Computed values

Task: estimate the r²SCAN result for cubic HMg2N7Zr6 [No. 225].
Answer: bulk modulus 222 GPa

Task: estimate the phonons at Γ and the response to a field (r2SCAN+rVV10) result for Bi2AsS2 [C2/m].
Answer: DC dielectric constant specified in the AMSET settings 41.3 and effective polar optical phonon energy 21 meV

Task: estimate the strained cells' stresses (r2SCAN+rVV10) result for rhombohedral MoTe2 [No. 166] (temperature: 600, bands: hse06, carriers: electrons, doping: 19).
Answer: longitudinal elastic constant cl (input to AMSET) 68 GPa

Task: estimate the Boltzmann equation in r2SCAN+U, with Cd's mass set to 54.9 result for cubic CdIn16Mn7O32 [No. 215] (temperature: 300, grain: 50, mass of: Cd, mass: 54.9) (remark: without scattering by spins).
Answer: κ_lat,b(300 K) from r²SCAN+U BTE calculations with the mass of one atomic species changed 18.97 W m⁻¹ K⁻¹, lattice thermal conductivity along the c axis at 300 K (BTE, r2SCAN+U, one element's mass altered) 18.97 W m⁻¹ K⁻¹ and κl,avg (grain size 50 nm, T = 300 K, BTE/r2SCAN+U, mass of one species changed) 5.46 W m⁻¹ K⁻¹